First-principles data

At the vdW-DF-C09 level, Ti$_2$TaIr intermetallic (Ama2) shows a density of states within about 0.2 eV of the Fermi level of 1.013 states/eV per atom.